* Rh-Al compound RhAl (space group Pm3̄m), vacancy-mediated migration of Cr, Al-site species + V_Al pair, chemical-potential range cut off by elemental precipitation or spontaneous vacancies, stability against other compounds not imposed: PBEsol on r²SCAN geometries (remark: the same calculation in r2SCAN missed its lab check; diffusion in real samples may be far faster) activation energy of diffusion with equilibrium vacancies, Rh-rich 3.08 eV, activation energy of diffusion with equilibrium vacancies, Al-rich 5.02 eV
* Os-Al compound OsAl (space group Pm3̄m), vacancy-mediated migration of W, Al-site species + V_Al pair, chemical-potential range cut off by elemental precipitation or spontaneous vacancies, stability against other compounds not imposed: optB86b-vdW on r²SCAN geometries (remark: the same calculation in r2SCAN missed its lab check; diffusion in real samples may be far faster) activation energy of diffusion with equilibrium vacancies, Os-rich 7.41 eV, activation energy of diffusion with equilibrium vacancies, Al-rich 8.15 eV
* TaSi₂ (tantalum silicide) (space group P6₂22), vacancy-mediated migration of La, Si-site species + V_Si pair, chemical-potential range cut off by elemental precipitation or spontaneous vacancies, stability against other compounds not imposed: optB86b-vdW on r²SCAN geometries (remark: the same calculation in r2SCAN missed its lab check; diffusion in real samples may be far faster) activation energy of diffusion with equilibrium vacancies, Ta-rich 1.34 eV, activation energy of diffusion with equilibrium vacancies, Si-rich 2.02 eV
* RuSi (ruthenium silicide) (space group Pm3̄m), vacancy-mediated migration of Zn, Ru-site species + V_Ru pair, chemical-potential range cut off by elemental precipitation or spontaneous vacancies, stability against other compounds not imposed: optB86b-vdW on r²SCAN geometries (remark: the same calculation in r2SCAN missed its lab check; an upper bound; diffusion in real samples may be far faster) activation energy of diffusion with equilibrium vacancies, Ru-rich 4.62 eV, activation energy of diffusion with equilibrium vacancies, Si-rich 4.02 eV
* WC (tungsten carbide) (space group P6̄m2), vacancy-mediated migration of In, C-site species + V_C pair, chemical-potential range cut off by elemental precipitation or spontaneous vacancies, stability against other compounds not imposed: r²SCAN (remark: this method missed its lab check; an upper bound; diffusion in real samples may be far faster) activation energy of diffusion with equilibrium vacancies, W-rich 5.03 eV, activation energy of diffusion with equilibrium vacancies, C-rich 5.49 eV
* Ni2Si (space group Pnma), Fe migration by the vacancy mechanism, on Ni's site, paired with a vacancy of Ni, axes b < a < c, rich limits set by the pure elements or spontaneous vacancies, ignoring other compounds: RPBE on r²SCAN geometries (remark: the same calculation in r2SCAN missed its lab check; diffusion in real samples may be far faster) activation energy of diffusion with equilibrium vacancies, Ni-rich 2.20 eV, activation energy of diffusion with equilibrium vacancies, Si-rich 1.43 eV
* V₂N (vanadium nitride) (space group P3̄1m), vacancy-mediated migration of Pd, at a V lattice site with a paired V vacancy, rich limits bounded by the pure elements or by spontaneously forming vacancies, no competing compounds included: r²SCAN (remark: this method missed its lab check; diffusion in real samples may be far faster) activation energy of diffusion with equilibrium vacancies, V-rich 5.05 eV, activation energy of diffusion with equilibrium vacancies, N-rich 3.41 eV
* Al (space group Fm3̄m), vacancy-mediated migration of Hf, Al-site substitutional–vacancy pair, vacancy also on the Al site: PBEsol on r²SCAN geometries (remark: the same calculation in r2SCAN missed its lab check on differences between solutes) activation energy of diffusion with equilibrium vacancies 2.01 eV, diffusion activation energy at constant vacancy concentration 1.32 eV
* Zr (space group P63/mmc), Bi migration by the vacancy mechanism, on Zr's site, paired with a vacancy of Zr: optB86b-vdW on r²SCAN geometries (remark: the same calculation in r2SCAN missed its lab check on differences between solutes) activation energy of diffusion with equilibrium vacancies 2.62 eV, diffusion activation energy at constant vacancy concentration 0.46 eV
* Ru2Al3 (space group I4/mmm), Zn migration by the vacancy mechanism, on Al's site, paired with a vacancy of Al, rich limits set by the pure elements or spontaneous vacancies, ignoring other compounds: RPBE on r²SCAN geometries (remark: the same calculation in r2SCAN missed its lab check; an upper bound; diffusion in real samples may be far faster) activation energy of diffusion with equilibrium vacancies, Ru-rich 2.56 eV, activation energy of diffusion with equilibrium vacancies, Al-rich 3.68 eV
* VN (vanadium nitride) (space group P6̄m2), vacancy-mediated migration of Si, at a V lattice site with a paired V vacancy, rich limits bounded by the pure elements or by spontaneously forming vacancies, no competing compounds included: RPBE on r²SCAN geometries (remark: the same calculation in r2SCAN missed its lab check; a structure wasn't relaxed in its final electronic state; diffusion in real samples may be far faster) activation energy of diffusion with equilibrium vacancies, V-rich 5.92 eV, activation energy of diffusion with equilibrium vacancies, N-rich 3.97 eV
* Ta₂N (tantalum nitride) (space group P3̄1m), vacancy-mediated migration of Sc, Ta-site species + V_Ta pair, chemical-potential range cut off by elemental precipitation or spontaneous vacancies, stability against other compounds not imposed: PBEsol on r²SCAN geometries (remark: the same calculation in r2SCAN missed its lab check; diffusion in real samples may be far faster) activation energy of diffusion with equilibrium vacancies, Ta-rich 6.53 eV, activation energy of diffusion with equilibrium vacancies, N-rich 4.95 eV
* Ti-Al compound TiAl₃ (space group I4/mmm), vacancy-mediated migration of Ir, solute Ir substituted for Al plus an Al vacancy as the starting pair, whose minimum-energy configuration has Ir on the Ti site, rich conditions bounded by the pure elements or by vacancies forming spontaneously, ignoring competing phases: optB86b-vdW on r²SCAN geometries (remark: the same calculation in r2SCAN missed its lab check; diffusion in real samples may be far faster) activation energy of diffusion with equilibrium vacancies, Ti-rich 2.83 eV, activation energy of diffusion with equilibrium vacancies, Al-rich 3.37 eV
* TaN (tantalum nitride) (space group P6̄2m), vacancy-mediated migration of In, Ta-site species + V_Ta pair, chemical-potential range cut off by elemental precipitation or spontaneous vacancies, stability against other compounds not imposed: PBEsol on r²SCAN geometries (remark: the same calculation in r2SCAN missed its lab check; may not be converged with the cell's size; diffusion in real samples may be far faster) activation energy of diffusion with equilibrium vacancies, Ta-rich 7.83 eV, activation energy of diffusion with equilibrium vacancies, N-rich 5.14 eV
* RuAl (space group Pm-3m), Mo migration by the vacancy mechanism, starting from Mo on Ru's site and a vacancy of Ru, whose lowest pair has Mo moved to Al's site, rich limits set by the pure elements or spontaneous vacancies, ignoring other compounds: r²SCAN (remark: this method missed its lab check; an upper bound; diffusion in real samples may be far faster) activation energy of diffusion with equilibrium vacancies, Ru-rich 3.85 eV, activation energy of diffusion with equilibrium vacancies, Al-rich 2.43 eV
* NbSi₂ (niobium silicide) (space group P6₂22), vacancy-mediated migration of Bi, Si-site species + V_Si pair, chemical-potential range cut off by elemental precipitation or spontaneous vacancies, stability against other compounds not imposed: optB86b-vdW on r²SCAN geometries (remark: the same calculation in r2SCAN missed its lab check; diffusion in real samples may be far faster) activation energy of diffusion with equilibrium vacancies, Nb-rich 2.03 eV, activation energy of diffusion with equilibrium vacancies, Si-rich 2.83 eV
* ZrN (space group Fm-3m), Rh migration by the vacancy mechanism, on Zr's site, paired with a vacancy of Zr, rich limits set by the pure elements or spontaneous vacancies, ignoring other compounds: RPBE on r²SCAN geometries (remark: the same calculation in r2SCAN missed its lab check; diffusion in real samples may be far faster) activation energy of diffusion with equilibrium vacancies, Zr-rich 4.35 eV, activation energy of diffusion with equilibrium vacancies, N-rich 2.38 eV
* Ta₂AlC (tantalum aluminum carbide) (space group P6₃/mmc), vacancy-mediated migration of Mo, Al-site substitutional–vacancy pair, vacancy also on the Al site: PBEsol on r²SCAN geometries (remark: the same calculation in r2SCAN missed its lab check; diffusion in real samples may be far faster) activation energy of diffusion with equilibrium vacancies, referenced to bulk Al 4.33 eV
* Ni-Al compound Ni₂Al₃ (space group P3̄m1), vacancy-mediated migration of Sc, Al-site species + V_Al pair, chemical-potential range cut off by elemental precipitation or spontaneous vacancies, stability against other compounds not imposed: optB86b-vdW on r²SCAN geometries (remark: the same calculation in r2SCAN missed its lab check; an upper bound; diffusion in real samples may be far faster) activation energy of diffusion with equilibrium vacancies, Ni-rich 2.45 eV, activation energy of diffusion with equilibrium vacancies, Al-rich 3.48 eV
* IrSi (iridium silicide) (space group Pnma), vacancy-mediated migration of Rh, substitutional on the Ir site, paired with an Ir vacancy, b < a < c setting, chemical potentials limited by the elemental phases or spontaneous vacancy formation, competing compounds neglected: optB86b-vdW on r²SCAN geometries (remark: the same calculation in r2SCAN missed its lab check; an upper bound; diffusion in real samples may be far faster) activation energy of diffusion with equilibrium vacancies, Ir-rich 4.30 eV, activation energy of diffusion with equilibrium vacancies, Si-rich 3.00 eV
* Ru-Ti compound RuTi (space group Pm3̄m), vacancy-mediated migration of K, Ti-site species + V_Ti pair, chemical-potential range cut off by elemental precipitation or spontaneous vacancies, stability against other compounds not imposed: RPBE on r²SCAN geometries (remark: the same calculation in r2SCAN missed its lab check; may not be converged with the cell's size; an upper bound; diffusion in real samples may be far faster) activation energy of diffusion with equilibrium vacancies, Ru-rich 4.27 eV, activation energy of diffusion with equilibrium vacancies, Ti-rich 5.75 eV
* Pd₂Si (palladium silicide) (space group P6̄2m), vacancy-mediated migration of Cd, Pd-site species + V_Pd pair, chemical-potential range cut off by elemental precipitation or spontaneous vacancies, stability against other compounds not imposed: r²SCAN (remark: this method missed its lab check; diffusion in real samples may be far faster) activation energy of diffusion with equilibrium vacancies, Pd-rich 2.72 eV, activation energy of diffusion with equilibrium vacancies, Si-rich 1.68 eV
* W (space group Pm3̄n), vacancy-mediated migration of Cd, W-site substitutional–vacancy pair, vacancy also on the W site: r²SCAN (remark: this method missed its lab check on differences between solutes) activation energy of diffusion with equilibrium vacancies 6.37 eV, diffusion activation energy at constant vacancy concentration 2.61 eV
* Mo (space group Im3̄m), vacancy-mediated migration of Cd, Mo-site substitutional–vacancy pair, vacancy also on the Mo site: RPBE on r²SCAN geometries (remark: the same calculation in r2SCAN missed its lab check on differences between solutes) activation energy of diffusion with equilibrium vacancies 3.60 eV, diffusion activation energy at constant vacancy concentration 0.81 eV
* HfB₂ (hafnium boride) (space group P6/mmm), vacancy-mediated migration of Re, Hf-site species + V_Hf pair, chemical-potential range cut off by elemental precipitation or spontaneous vacancies, stability against other compounds not imposed: PBEsol on r²SCAN geometries (remark: the same calculation in r2SCAN missed its lab check; may not be converged with the cell's size; diffusion in real samples may be far faster) activation energy of diffusion with equilibrium vacancies, Hf-rich 10.63 eV, activation energy of diffusion with equilibrium vacancies, B-rich 7.40 eV
* ZrB2 (space group P6/mmm), Si migration by the vacancy mechanism, on Zr's site, paired with a vacancy of Zr, rich limits set by the pure elements or spontaneous vacancies, ignoring other compounds: PBEsol on r²SCAN geometries (remark: the same calculation in r2SCAN missed its lab check; may not be converged with the cell's size; diffusion in real samples may be far faster) activation energy of diffusion with equilibrium vacancies, Zr-rich 9.34 eV, activation energy of diffusion with equilibrium vacancies, B-rich 6.09 eV
* ZrSi₂ (zirconium silicide) (space group Cmcm), vacancy-mediated migration of Zn, replacing Si, paired with a vacancy on the Si sublattice, axis lengths c < a < b, element-rich limits from the pure elements or spontaneous vacancy formation, ignoring other compounds: RPBE on r²SCAN geometries (remark: the same calculation in r2SCAN missed its lab check; diffusion in real samples may be far faster) activation energy of diffusion with equilibrium vacancies, Zr-rich 1.33 eV, activation energy of diffusion with equilibrium vacancies, Si-rich 2.16 eV
* NbN (niobium nitride) (space group P6̄m2), vacancy-mediated migration of Mn, N-site species + V_N pair, chemical-potential range cut off by elemental precipitation or spontaneous vacancies, stability against other compounds not imposed: r²SCAN (remark: this method missed its lab check; an upper bound; a lower path may be missing; diffusion in real samples may be far faster) activation energy of diffusion with equilibrium vacancies, Nb-rich 4.87 eV, activation energy of diffusion with equilibrium vacancies, N-rich 7.53 eV
* Ti₂AlN (titanium aluminum nitride) (space group P6₃/mmc), vacancy-mediated migration of Pd, Al-site substitutional–vacancy pair, vacancy also on the Al site: optB86b-vdW on r²SCAN geometries (remark: the same calculation in r2SCAN missed its lab check; diffusion in real samples may be far faster) activation energy of diffusion with equilibrium vacancies, referenced to bulk Al 3.95 eV
* Sc-Al compound ScAl (space group Pm3̄m), vacancy-mediated migration of Ni, Sc-site species + V_Sc pair, chemical-potential range cut off by elemental precipitation or spontaneous vacancies, stability against other compounds not imposed: r²SCAN (remark: this method missed its lab check; the whole cell distorts, so it may depend on the cell's size; may not be converged with the cell's size; an upper bound; diffusion in real samples may be far faster) activation energy of diffusion with equilibrium vacancies, Sc-rich 2.98 eV, activation energy of diffusion with equilibrium vacancies, Al-rich 1.99 eV
* Nb-Al compound NbAl₃ (space group I4/mmm), vacancy-mediated migration of Ag, Al-site species + V_Al pair, chemical-potential range cut off by elemental precipitation or spontaneous vacancies, stability against other compounds not imposed: r²SCAN (remark: this method missed its lab check; diffusion in real samples may be far faster) activation energy of diffusion with equilibrium vacancies, Nb-rich 3.45 eV, activation energy of diffusion with equilibrium vacancies, Al-rich 4.10 eV
* NbC (niobium carbide) (space group Fm3̄m), vacancy-mediated migration of Li, Nb-site species + V_Nb pair, chemical-potential range cut off by elemental precipitation or spontaneous vacancies, stability against other compounds not imposed: r²SCAN (remark: this method missed its lab check; may not be converged with the cell's size; diffusion in real samples may be far faster) activation energy of diffusion with equilibrium vacancies, Nb-rich 7.60 eV, activation energy of diffusion with equilibrium vacancies, C-rich 7.54 eV